| crystal | space group | system | theory | remark | result |
|---|---|---|---|---|---|
| Si3N4 (amorphous, surface F: 4.3 nm⁻², surface NH: 4.3 nm⁻²) | - | etch step (*N)SiF3 + ClF3(g) → *N(ClF2) + SiF4(g) (ClF3 breaking the last Si-N back bond; once the site has reacted with 2 HF), reaction site: Si, initial bonds to F: 1.57, 1.58 and 1.58 Å, to N: 1.67 Å, bond broken: 1.67 Å, cell area: 1.16 nm² | RPBE//r²SCAN+rVV10 | not checked against measurements; its edge-sharing tetrahedra may be unusually reactive; one patch of a glass that a learned potential made; one site of one small amorphous model; the surface is metastable, as it has a lower form | reaction energy (from the separated reactants to the separated products) -1.97 eV |
| ordered Hf0.5Zr0.5O2 | No. 7 | aluminum–hydrogen defect pair (Al_{Zr}–H_{i}), overall spin moment 1 μB when the defect charge is -1, 0 μB when it is -2, metastable arrangement when it is -2 | HISS | one charge is never the lowest (negative U); the host also self-traps holes; such values missed their lab check | emission width at 0 K (hole capture at charge -2) 0.51 eV |
| α-quartz SiO2(10-10) with 7.6 vicinal silanols per nm², after adsorbing 1.5 HF per nm² | - | cell area 1.31 nm² | rev-vdW-DF2//r²SCAN+rVV10 | - | shift of the vacuum level from the unmodified surface (against the potential deep in the slab) 0.04 eV |
| a-Si:H with 10 at.% H (H12Si108 model) | - | reaction Si-Si + H2S → Si-SH + H-Si of one molecule with one Si-Si bond, at one 2.36 Å bond picked as typical, with the attacked Si bonded to 4 Si, and the leaving Si to 4 Si at angles of 88°, 102° and 111° to the bond, in the product | r²SCAN+rVV10 | a learned potential made the glass; other bonds change too | distance from the attacked Si to the leaving Si 3.36 Å; distance from the attacked Si to the molecule's S 2.73 Å; distance from the molecule's S to the transferred H 3.14 Å; distance from the leaving Si to the transferred H 1.53 Å |
| the reaction HfCp2Cl2(g) + SiH3N(CH3)2(g) → HfSi(s) + 2 CpH(g) + CH3NCH2(g) + 2 HCl(g) | - | - | rev-vdW-DF2 | this method missed its lab check, putting depositions too far uphill | electronic reaction energy 4.93 eV; reaction free energy with each gas at 1 bar (200 °C) 2.68 eV; reaction free energy with each gas at 1 bar (300 °C) 2.25 eV; reaction free energy with each gas at 1 bar (400 °C) 1.82 eV |
| magnesium aluminum oxide spinel | - | aluminum-site calcium (Ca_{Al}) | DD-RSH-CAM | a lower state may be missing; a further charge may be stable; this method missed its lab check | highest stable charge 1 e; lowest stable charge -1 e |
| reaction Ru(hfac)2(CO)2* → Ru(CF3C(O)CC(CF3)O)(hfac)(CO)2* + H* on Ru(0001) precovered with 15.7 Zn per nm² | - | 1.59 nm² cell, hfac: hexafluoroacetylacetonate | harmonic transition-state theory on optB88-vdW//rev-vdW-DF2 | the same calculation in rev-vdW-DF2 missed its lab check on clean surfaces' barriers; the barrier may be too high, as the path starts above the reactants' lowest state; may be too fast, as any rise to the separated fragments isn't counted | log10 of the forward rate constant in s⁻¹ (200 °C) -10.6; log10 of the forward rate constant in s⁻¹ (300 °C) -6.5; log10 of the forward rate constant in s⁻¹ (400 °C) -3.7; log10 of the reaction probability per collision from the gas (300 °C) -19.7 |
| the gas-phase ligand exchange TaH2(CH3O)3 + BH3 → TaH3(CH3O)2 + BH2OCH3 | - | - | collision-limit rate theory on CCSD(T)//ωB97X-D3(BJ) | not checked against measurements; no saddle was found, and the real rate may be far lower; the pair may be trapped as a complex | log10 of an upper bound on the rate constant in cm³ molecule⁻¹ s⁻¹ (100 °C, high-pressure limit) -9.2; log10 of an upper bound on the rate constant in cm³ molecule⁻¹ s⁻¹ (200 °C, high-pressure limit) -9.2; log10 of an upper bound on the rate constant in cm³ molecule⁻¹ s⁻¹ (300 °C, high-pressure limit) -9.1; log10 of an upper bound on the rate constant in cm³ molecule⁻¹ s⁻¹ (400 °C, high-pressure limit) -9.1 |
| BaZrO3 in the perovskite structure with 1 Nb and 1 N substituting for Zr and O, respectively, per 8 f.u. | - | most stable configuration found, fully relaxed, P4 symmetry, pseudocubic a ≤ b ≤ c | LDA | not checked against measurements; includes local shifts around the defects | mean polar displacement of Zr along a 0.000 Å; mean polar displacement of Zr along b 0.000 Å; mean polar displacement of Zr along c 0.022 Å; ionic polarization from formal charges 5.3 μC/cm² |
| H loss from SiHCl3* to give SiCl3* and H* on the Si-terminated (110) facet of Mo3Si already carrying 5.9 I adatoms per nm² | - | A = 1.35 nm² | harmonic transition-state theory on r²SCAN+rVV10//rev-vdW-DF2 | the same calculation in rev-vdW-DF2 missed its lab check on clean surfaces' barriers; the barrier may be too high, as the path starts above the reactants' lowest state; the layer rearranges into a higher form than its reference, and a lower one may exist; may be too fast, as any rise to the separated fragments isn't counted | log10 of the forward rate constant in s⁻¹ (200 °C) -6.9; log10 of the forward rate constant in s⁻¹ (300 °C) -3.6; log10 of the forward rate constant in s⁻¹ (400 °C) -1.4; log10 of the reaction probability per collision from the gas (300 °C, if the layer doesn't block it) -17.1 |
| a-In-Ga-O (cation ratio In:Ga = 1:1) | - | O atom (bonded to 3 In and 1 Ga; 2.36 Å from the defect) at an O vacancy (charge +2; the missing O was bonded to 1 In and 2 Ga; nearest metals Ga at 2.2 Å, Ga at 2.3 Å, In at 2.5 Å, Ga at 2.8 Å and Ga at 3.6 Å) | LAK on r²SCAN geometries | such values missed their lab check; a learned potential made the glass; the sign means little, as η is near 1 | quadrupole coupling C_Q of ¹⁷O 3.24 MHz |
| hydroxylated β-Ga2O3 substrate, (010) face, OH site density 5.8 nm^-2 (terminal) and 5.8 nm^-2 (bridging) | - | reaction OH* + H2S → SH* + H2O (surface group's replacement), surface supercell of 1.37 nm² | r²SCAN+rVV10 | not checked against measurements; the barrier may be largely the molecule's release from another site | activation barrier (from the adsorbed state) 0.36 eV; transition-state energy (relative to the separated reactants) -0.25 eV; reverse barrier (from the adsorbed products) 0.44 eV; overall barrier (largest rise from any state to a later one, desorption included) 0.54 eV |
| near-interface O_i at the GaN(0001)/Al2SiO5 interface | - | 4.6 Å deep in amorphous Al2SiO5, from the N-face GaN(000-1) interface (no. 2), bonded to 2 Al and 1 O (charge 0) or to 2 Al (charge -2) | HSE | one site in one model; includes a wider rearrangement of the stack; the defect moves or rebonds away from this site; its depth differs with its charge; this method missed its lab check | effective correlation energy U (charge -1) -0.58 eV |
| ordered In0.5Ga0.5As | - | In primary knock-on atom (PKA), CuAu-ordered ZB, knock-on atom with 4 As neighbours, 144-atom box at 0 K, recoil direction [-0.52 -0.3 1], 24° off the nearest bond, undeflected path passing 1.1 Å from the As atom 2.4 Å ahead, single 17.2 eV recoil run | r²SCAN molecular dynamics | - | kinetic energy of the struck atom (at 73.37 fs) 3.36 eV; kinetic energy of the struck atom (at 115.82 fs) 0.77 eV; kinetic energy of the struck atom (at 167.99 fs) 0.48 eV; kinetic energy of the struck atom (at 250.49 fs) 0.31 eV; kinetic energy of the struck atom (at 377.99 fs) 0.77 eV; kinetic energy of the struck atom (at 557.99 fs) 0.95 eV |
| the gas-phase dissociative ionization e⁻ + CoCp(CO)(NCMe) → CoCp(CO)⁺ + MeCN + 2 e⁻ | - | NCMe: acetonitrile | ωB97M-V//ωB97X-D3(BJ) | not checked against measurements; a ground state's spin is unsure | thermochemical threshold energy at 0 K 7.56 eV |
| a-HfO2/a-Al2O3 stack | - | O atom (bonded to 2 Al at 1.75 to 1.77 Å with an angle of 110°; 4.8 Å into the amorphous Al2O3 from the interface) in a stack | PBEsol ΔSCF on HSE06 geometries | atoms' shifts narrowly missed their lab check; one small model of the interface | core-level O 1s binding-energy shift (relative to the mean line inside the amorphous Al2O3) -0.42 eV; initial-state part of the O 1s shift (relative to the mean line inside the amorphous Al2O3) -0.34 eV; final-state (screening) part of the O 1s shift (relative to the mean line inside the amorphous Al2O3) -0.08 eV |
| pristine InP (110) facet | - | C atom (in C2H5; bonded to 2 H and C, and to In of the surface) of the adsorbed product of the step ZnEt2 → ZnEt* + Et*, 0.68 nm⁻² coverage | r²SCAN ΔSCF on r²SCAN+rVV10 geometries | its lab check passed, but had no case like this; the product may have lower forms | core-level C 1s binding energy (from the vacuum level of the adsorbate-free surface, calibrated to one measured line) 288.10 eV |
| amorphous In-Ga-Zn oxide (In:Ga:Zn = 1:3:6) | - | O atom (bonded to 1 In, 1 Ga and 1 Zn; 2.86 Å from the defect) at an O vacancy with one H 3.6 Å away (charge -1; as H on metal; the missing O was bonded to 4 Zn; the metals nearest to the vacant site are Zn at 1.6 Å, In at 1.6 Å, Zn at 1.9 Å, Zn at 3.3 Å and Zn at 3.5 Å) | r²SCAN | such values missed their lab check; a learned potential made the glass; metals trap two of the electrons, and in HSE06 such forms are almost never as stable as charge +1 | quadrupole coupling C_Q of ¹⁷O 4.72 MHz; field-gradient asymmetry η 0.48 |
| bare MgO(100) | - | ordered monolayer of the thiol C6H6S (R-SH → RS* + H*, R = phenyl, H* on a surface anion), 3.79 molecules per nm², 2 per cell | optB88-vdW on rev-vdW-DF2 geometries | not checked against measurements; protons moved, so the layer isn't quite the equation's product | reaction energy per molecule (from the uncoated surface and the gas, negative if favourable) -1.03 eV |
| Ga at a Σ = 7 (321)[-111] symmetric tilt boundary in BCC Mo | - | one impurity atom per 0.93 nm² | r²SCAN | this method missed its lab check | segregation energy from a substitutional site in bulk Mo (negative if bound) (most stable site) -0.70 eV |
| ZrCl3⁻ channel of dissociative electron attachment to gaseous ZrCl3(hmds), with loss of neutral hmds | - | hmds: bis(trimethylsilyl)amido | PBE0-D3(BJ)//ωB97X-D3(BJ) | not checked against measurements; a ground state's spin is unsure | thermochemical threshold energy at 0 K 3.29 eV |
| LaF3(0001) | - | ligand transfer F* + SnCl4 → Cl* + SnFCl3, which hands Cl to a top La atom (originally bonded to 9 F), 1.33 nm² cell | ωB97M-V//r²SCAN+rVV10 | r2SCAN+rVV10 missed its lab check on barriers; a lower path may exist | activation barrier (from the adsorbed state) 0.98 eV; transition-state energy (relative to the separated reactants) -0.28 eV; reverse barrier (from the adsorbed products) 0.88 eV; overall barrier (largest rise from any state to a later one, desorption included) 1.40 eV |
| α-Al2O3 | R-3c | Cl on O's site next to La on Al's site, charge 0, spin 1/2, about C1 symmetry, nucleus: O with 4 Al at 1.80 to 1.99 Å, 3.34 Å from the atom with the most spin | HSE | this charge is never the stable one | net p spin on the atom (in its PAW sphere) 0.039 electrons |
| TiC (titanium monocarbide) | No. 225 | hafnium diffusion via vacancies, replacing titanium, with a titanium-site vacancy as its partner | r²SCAN | not checked against measurements; a lower path may be missing; activation energies built on it missed their lab check | migration barrier (in all three dimensions) 5.91 eV; top of the highest hop in which the guest moves (above the lowest guest-vacancy pair) 5.91 eV |
| diamond-cubic germanium | No. 227 | arsenic–vacancy pair (E center) (As_{Ge}–V_{Ge}), energetically preferred configuration in each charge state | r²SCAN | - | lowest principal value of the elastic dipole (positive if it expands the crystal) (charge -2, Fermi level at the valence band top) -13.5 eV; middle principal value of the elastic dipole (positive if it expands the crystal) (charge -2, Fermi level at the valence band top) -5.4 eV; highest principal value of the elastic dipole (positive if it expands the crystal) (charge -2, Fermi level at the valence band top) -3.1 eV |
| Mg-Si co-doped h-BN-like AlN (8.33% Mg, 8.33% Si of cation sites), constrained to be planar | - | in-plane lattice fixed to that of wurtzite (0001) at -3% biaxial strain, one Al40Mg4Si4N48 special quasirandom structure | GGA-PBEsol | not checked against measurements | lattice constant a 3.025 Å; lattice constant c 4.645 Å |
| HfO2 (hafnia) | No. 29 | scandium–zirconium defect pair (Sc_{Hf}–Zr_{Hf}), charge 0, spin 1/2, about C1 symmetry, nucleus: Sc with 7 O at 2.11 to 2.30 Å, part of the defect, 2.16 Å from the atom with the most spin | r²SCAN on HSE06 geometries | not checked against measurements; the electron may be partly the host's own | quadrupole coupling eQVzz/h of ⁴⁵Sc 8.76 MHz |
| gas-phase ion-pair formation e⁻ + Ti(NH2)(NMe2)2 → Ti(NH2)(NMe2)⁻ + NMe2⁺ (rearranged) + e⁻ | - | - | r²SCAN-D4//ωB97X-D3(BJ) | not checked against measurements | thermochemical threshold energy at 0 K 9.22 eV |
| CF4 adsorbed on Ir(100) | - | - | optB88-vdW//rev-vdW-DF2 | the same calculation in rev-vdW-DF2 missed its lab check on binding energies | harmonic free energy of adsorption at 10 Pa (200 °C) 0.82 eV; harmonic free energy of adsorption at 10 Pa (300 °C) 1.02 eV; harmonic free energy of adsorption at 10 Pa (400 °C) 1.22 eV |
| transition state of the gas-phase abstraction Ru(PhEt)(chd) + F → Ru(cyclo[CH2CHCHCHCHCH])(PhEt) + HF | - | doublet path; PhEt: ethylbenzene, chd: 1,3-cyclohexadiene | ωB97X-D3(BJ) | - | C-H distance (breaking bond) 1.22 Å; C-H Mayer bond order (breaking bond) 0.66; F-H distance (forming bond) 1.42 Å; F-H Mayer bond order (forming bond) 0.26 |
| CdSe (cadmium selenide) | No. 186 | substitutional Cu solute on the Cd site at the (0001) deformation fault (I2), defect charge of -1 | r²SCAN (VASP) | not checked against measurements; uncertain by about 0.01 eV from the potential step across the fault | segregation energy (on the site nearest the fault plane, negative if bound, from the side of the polar fault on which the guest's energy is lower) 0.003 eV; segregation energy (on the lowest site near the fault, negative if bound, from the side of the polar fault on which the guest's energy is lower) -0.004 eV |
| 5-cation-layer CeO2(111) slab (fluorite, Fm-3m) in vacuum | - | 3 HCl adsorbed on each surface per 51 Å² cell | r²SCAN+rVV10 | the same calculation in HSE06 missed its lab check; sensitive to the arrangement of H; the k-mesh can miss a band edge | ionisation energy (from the bulk band edge, mean of both faces) 8.42 eV |